Simulation summary

1. Rb$_2$Ba(SeO$_3$)$_2$ (space group No. 166): r2SCAN+rVV10 shifted to the HSE06 gap ordinary refractive index at 589 nm 1.62, n (E ∥ c, λ = 589 nm) 1.51
2. CaMn$_2$Si$_2$C (space group No. 123): DFT-r2SCAN average volume of calcium atoms by Bader partitioning 12.5 Å³, average volume of manganese atoms by Bader partitioning 10.8 Å³, average volume of silicon atoms by Bader partitioning 20.0 Å³, average volume of carbon atoms by Bader partitioning 11.8 Å³
3. HfPd$_3$ (space group No. 221): DFT-r2SCAN Drude plasma energy ħΩ_p 2.59 eV, RMS Fermi velocity 5.68 ×10⁵ m/s, ρλ 51.0 ×10⁻¹⁶ Ω m²
4. MnCu$_4$Zn$_7$ (space group No. 2): DFT-r2SCAN DOS at the Fermi level 0.27 per eV per atom
5. Pd$_{12}$PtSb$_3$ (space group No. 123): DFT-r2SCAN DOS at the Fermi level 0.30 per eV per atom
6. Ag6InGa12 (space group R-3m): DFT-r2SCAN real permittivity ε′ at 633 nm -31, imaginary permittivity ε″ at 633 nm 26
7. Ba2AgN (space group R3m): r2SCAN+rVV10 silver electric field gradient (V$_{zz}$) 5.61 ×10²¹ V/m², EFG asymmetry parameter η at the Ag site 0.00, nitrogen electric field gradient (V$_{zz}$) 0.48 ×10²¹ V/m², EFG asymmetry parameter η at the N site 0.00, magnitude of e²qQ/h at the N site 0.236 MHz, N NQR frequency ν$_{NQR}$ (highest line) 0.177 MHz
8. Ba$_2$NiIr$_3$Sn$_4$ (space group No. 115): DFT-r2SCAN volume-normalised absorption cross-section of a small spherical particle in water over 400–700 nm 26 μm²/μm³, volume-normalised absorption cross-section of a small spherical particle in water over 700–1350 nm 6.5 μm²/μm³
9. Cu$_5$SnO$_4$(BO$_3$)$_2$ (space group No. 14): DFT-r2SCAN valence-band effective DOS at 300 K 1.7e+20 cm⁻³, spacing between the uppermost valence band and the next one of like spin 0.00 eV, magnitude of the VBM offset between spin channels 0.03 eV
10. TaNi$_4$Pt (space group No. 216): DFT-r2SCAN saturation magnetic polarisation J$_s$ 0.14 T, spin polarization ratio at the Fermi level -13 %
11. CuTi$_2$Se$_4$ (space group No. 12): DFT-r2SCAN C46 -14.8 GPa
12. K$_2$LiPaS$_4$ (space group No. 10): r2SCAN+rVV10 average QTAIM charge of K 0.80 e, average QTAIM charge of Li 0.91 e, average QTAIM charge of Pa 2.35 e, average QTAIM charge of S -1.21 e
13. Mg2ZnNiO4 (space group P2/m): r2SCAN+U mean Ni spin moment together with the spin it induces in its surroundings 2 Bohr magnetons
14. Rh$_3$Ge$_2$ (space group No. 63): DFT-r2SCAN Im ε$_{inter}$ at ħω = 0.5 eV 46, Im ε$_{inter}$ at ħω = 0.75 eV 39, Im ε$_{inter}$ at ħω = 1 eV 34, Im ε$_{inter}$ at ħω = 1.25 eV 31, Im ε$_{inter}$ at ħω = 1.5 eV 26, Im ε$_{inter}$ at ħω = 2 eV 21
15. Ca4AuBiO (space group I4mm): r2SCAN+rVV10 hyperbolic spectral bandwidth Δ(ħω) 0.00 eV, mean interband ε″ (800–2500 nm) 14
16. quadruple perovskite CaCu$_3$Fe$_4$O$_{12}$ (space group No. 204): r2SCAN+U optical reflectivity R at 450 nm 28 %, optical reflectivity R at 550 nm 25 %, optical reflectivity R at 633 nm 29 %, optical reflectivity R at 650 nm 29 %
17. Sc$_2$TiAl$_3$ (space group No. 74): DFT-r2SCAN DOS at the Fermi level 0.49 per eV per atom
18. Sc3HfCu4 (space group R-3m): DFT-r2SCAN hafnium electric field gradient (V$_{zz}$) -0.81 ×10²¹ V/m², EFG asymmetry parameter η at the Hf site 0.00, magnitude of e²qQ/h at the Hf site 65.7 MHz, Hf NQR frequency ν$_{NQR}$ (highest line) 14.1 MHz
19. Bi$_3$AlO$_6$ (space group No. 36): r2SCAN shifted to the HSE06 gap optical absorption edge at 1 μm⁻¹ (direct transitions only) 4.03 eV, calculated absorption onset energy minus bandgap 0.33 eV, optical absorption edge at 10 μm⁻¹ (direct transitions only) 4.16 eV, direct contribution to the absorption coefficient at 589 nm 0.00 per μm, ideal solar cell efficiency η (thickness L = 0.5 μm, direct absorption) 0.0 %
20. Ba3Au2Zn4 (space group C2/m): DFT-r2SCAN incompressibility 39 GPa
21. La$_2$Zn$_2$O$_5$ (space group No. 62): DFT-r2SCAN electron effective mass m$_n$* (density of states) 0.47 m0, N$_C$ (300 K) 8e+18 cm⁻³, splitting between the lowest and second-lowest conduction bands 0.52 eV, hole eff. mass 0.95 m0, density of states effective mass of holes 2.2 m0, valence-band effective DOS at 300 K 8e+19 cm⁻³
22. NiZn3 (space group P63/mmc): DFT-r2SCAN incompressibility 134 GPa
23. LaCu$_2$ScO$_2$Se$_2$ (space group No. 99): DFT-r2SCAN in-plane (ab) electron effective mass 1.6 m0, effective electron mass in the c direction 0.65 m0
24. Ti2PdPt (space group Cmmm): DFT-r2SCAN Drude plasma energy ħΩ_p 4.77 eV, RMS Fermi velocity 4.37 ×10⁵ m/s, ρλ 9.91 ×10⁻¹⁶ Ω m², ω$_p$,min 4.43 eV, largest principal value of ω$_p$ 5.33 eV, product of resistivity and electron mean free path along the most favourable axis 8.34 ×10⁻¹⁶ Ω m²